| Compound | Symmetry | Case | Theory | Remark | Result |
|---|---|---|---|---|---|
| IGZO (ZnInGaO4) | R3m | point defect Na_In, ordered host, 1×10²⁰ defects per cm³ in charge state 0 | r2SCAN + T-matrix and Boltzmann transport | this method missed its lab check; the real, disordered material conducts heat much less well | ⟨τph-def⁻¹⟩ at 0.5 THz (mass difference only) 0.0099 ns⁻¹; ⟨τph-def⁻¹⟩ at 1 THz (mass difference only) 0.15 ns⁻¹; ⟨τph-def⁻¹⟩ at 1.5 THz (mass difference only) 0.72 ns⁻¹; ⟨τph-def⁻¹⟩ at 2 THz (mass difference only) 1.4 ns⁻¹; ⟨τph-def⁻¹⟩ at 3 THz (mass difference only) 12 ns⁻¹; ⟨τph-def⁻¹⟩ at 4 THz (mass difference only) 26 ns⁻¹ |
| 4H-carborundum | P63mc | point defect Y_Si, 4H polytype, quasi-cubic Si site, q = 0, spin moment 1 μB, defect density 1e20 cm⁻³ | HSE06 (partly with r2SCAN force constants) + T-matrix and Boltzmann transport | the same calculation in r2SCAN missed its lab check; leaves out scattering by the defect's spin or reorientation; rough, as its electronic state depends on the k-points | ⟨τph-def⁻¹⟩ at 2 THz (mass difference only) 0.40 ns⁻¹; ⟨τph-def⁻¹⟩ at 3 THz (mass difference only) 2.6 ns⁻¹; ⟨τph-def⁻¹⟩ at 4 THz (mass difference only) 13 ns⁻¹; ⟨τph-def⁻¹⟩ at 6 THz (mass difference only) 260 ns⁻¹; ⟨τph-def⁻¹⟩ at 8 THz (mass difference only) 98 ns⁻¹; ⟨τph-def⁻¹⟩ at 12 THz (mass difference only) 59 ns⁻¹ |